## a free-standing (100) film of 8 cation layers cut from tetragonal (P42/nmc) ZrO2, indexed on a 3.6 × 3.6 × 5.2 Å cell, with 3 × (O replaced by 2 F) on each face per 37 Å² cell
PBEsol on r2SCAN+rVV10 geometries results
remark: not checked against measurements
parent-crystal ΔE vs. bulk monoclinic (P21/c): 78.7 meV per cation

## unsupported 4-cation-layer HfO2 (100) slab cleaved from the cubic Fm-3m phase, nothing adsorbed on either face
r2SCAN on r2SCAN+rVV10 geometries results
remark: not checked against measurements
parent-crystal ΔE vs. bulk monoclinic (P21/c): 233.2 meV per cation

## free-standing Hf0.5Zr0.5O2 slab (parent phase: polar orthorhombic Pca21, orientation: (001), cation layers: 2), [001] polar axis, layer-by-layer Hf/Zr ordering, O → 2 F exchange on both faces (2 per face per 26 Å²), faces assigned by as-cut polarity
r2SCAN on r2SCAN+rVV10 geometries results
remark: not checked against measurements
parent-crystal ΔE vs. bulk monoclinic (P21/c): 55.3 meV per cation